{"formula": "wurtzite AlN", "sg": "P63mc", "case": "interstitial Cl, charge +1", "xc": "PBEsol", "Cl–N distance to the 2nd nearest N atom [Å]": 2.23, "bond-stretching force constant between chlorine and its 2nd closest nitrogen atom [eV/Å²]": 4.0}